With the RPA on parting layers (on PBEsol's orbitals, with rev-vdW-DF2's spacing and relaxation), we obtain for Bi2Se2S [R-3m] a RPA exfoliation energy of 18.3 meV/Å².
Calculations on Li2H4TeO6 [C2/m] with the RPA on parting layers (on PBEsol's orbitals, with r²SCAN+rVV10's spacing and relaxation) yield a RPA exfoliation energy of 48.1 meV/Å².
With the RPA on parting layers (on PBEsol's orbitals, with r²SCAN+rVV10's spacing and relaxation), we obtain for W2Re3O2N8H5 [Cm] a RPA exfoliation energy of 100.5 meV/Å².
With the RPA on parting layers (on PBEsol's orbitals, with r²SCAN+rVV10's spacing and relaxation), we obtain for BeSnF4 [R3] a RPA exfoliation energy of 81.1 meV/Å².